First-principles data

* electron-impact cracking of CClI3 gas to CI3⁺ + Cl + 2e⁻: B2GP-PLYP-D3(BJ)//ωB97X-D3(BJ) (remark: this method's mean absolute error is over its lab check's limit) thermodynamic threshold energy at 0 K 10.12 eV
* electron-impact cracking of InBr3(C2H4) gas to InBr2(C2H4)⁺ + Br + 2e⁻: ωB97M-V//ωB97X-D3(BJ) (remark: not checked against measurements) thermodynamic threshold energy at 0 K 10.31 eV
* gas-phase EI fragmentation pathway CF4 + e⁻ → CF3 + F⁺ + 2e⁻: PBE0-D3(BJ)//ωB97X-D3(BJ) thermodynamic threshold energy at 0 K 22.83 eV
* gas-phase ion-pair formation e⁻ + BH2(OiPr) → BH2⁻ + OiPr⁺ (rearranged) + e⁻: B2GP-PLYP-D3(BJ)//ωB97X-D3(BJ) (remark: not checked against measurements; a ground state's spin is unsure) thermodynamic threshold energy at 0 K 11.49 eV
* gas-phase dissociative electron attachment e⁻ + CuCp(PH3) → CuCp⁻ + PH3: r2SCAN-D4//ωB97X-D3(BJ) (remark: not checked against measurements; a structure keeps a stray imaginary mode) thermodynamic threshold energy at 0 K 1.11 eV
* neutral loss of CF3 on electron ionization of gas-phase CF3CH2CHF2 (giving rearranged CHF2CH2⁺ + 2e⁻), parent molecule: 1,1,1,3,3-pentafluoropropane: r2SCAN-D4//ωB97X-D3(BJ) thermodynamic threshold energy at 0 K 11.46 eV
* electron-impact cracking of TaH2F3 gas to TaH2F2⁺ + F + 2e⁻: PBE0-D3(BJ)//ωB97X-D3(BJ) (remark: not checked against measurements) thermodynamic threshold energy at 0 K 13.73 eV
* gas-phase ion-pair formation e⁻ + PMe2(SMe) → PMe2⁺ + SMe⁻ + e⁻: r2SCAN-D4//ωB97X-D3(BJ) (remark: not checked against measurements) thermodynamic threshold energy at 0 K 9.05 eV
* dissociative electron capture by gaseous GeH3I to give GeH2I + H⁻: B2GP-PLYP-D3(BJ)//ωB97X-D3(BJ) (remark: not checked against measurements) thermodynamic threshold energy at 0 K 2.86 eV
* dissociative electron capture by gaseous AlClBr2 to give AlClBr + Br⁻: CCSD(T)//ωB97X-D3(BJ) (remark: not checked against measurements) thermodynamic threshold energy at 0 K 0.96 eV
* gas-phase dissociative ionization e⁻ + HfCp2F → HfCpF⁺ + Cp + 2 e⁻: r2SCAN-D4//ωB97X-D3(BJ) (remark: not checked against measurements) thermodynamic threshold energy at 0 K 10.87 eV
* gas-phase ion-pair formation e⁻ + Hf(NH2)3(NMe2) → Hf(NH2)2(NMe2)⁺ + NH2⁻ + e⁻: PBE0-D3(BJ)//ωB97X-D3(BJ) (remark: not checked against measurements) thermodynamic threshold energy at 0 K 9.46 eV